Relaxed structures from a DFT study of a free-standing (112) film of 6 cation layers cut from tetragonal (P42/nmc) Hf0.5Zr0.5O2; indexed on a 3.6 × 3.6 × 5.2 Å cell, Hf and Zr in alternate planes, bare

They can include metastable forms, forms that only their symmetry keeps from distorting, and reference structures, such as a clean host or a free molecule. Many lattices were held, and may come from another functional. Learned potentials proposed many of the starting structures, and made any amorphous part.

A film (6 Hf, 24 O and 6 Zr atoms), relaxed in r2SCAN+rVV10:
36
Lattice="5.0625 0 0 0 7.2434 0 0 0 24.3" pbc="T T F"
O 3.261 5.732 6.986
O 0.758 1.388 7.225
Zr 2.266 0.192 7.714
O 3.222 2.298 7.753
Hf 2.344 4.177 7.786
O 0.975 5.829 7.84
Hf 4.882 1.923 8.904
O 0.753 3.684 9.019
O 3.707 0.123 9.252
O 3.297 4.474 9.485
Zr 5 5.696 9.538
O 1.221 0.463 9.659
O 4.017 2.161 10.919
O 1.084 5.37 11.144
Hf 2.706 0.586 11.18
Zr 2.671 4.072 11.468
O 3.725 6.021 11.496
O 1.575 2.381 11.555
O 1.393 0.218 12.761
O 4.063 3.875 12.949
Zr 0.171 2.216 12.979
O 3.915 0.667 13.112
Hf 0.096 5.855 13.06
O 1.499 4.326 13.378
O 3.66 5.741 14.605
Zr 2.582 0.42 14.745
O 1.273 2.133 14.82
O 0.928 6.437 14.97
O 3.781 2.287 15.088
Hf 2.652 4.007 15.099
Hf 0.099 2.539 16.527
O 1.316 4.153 16.538
Zr 4.819 6.151 16.566
O 3.148 7.202 16.562
O 3.925 4.224 16.823
O 0.427 0.765 17.314
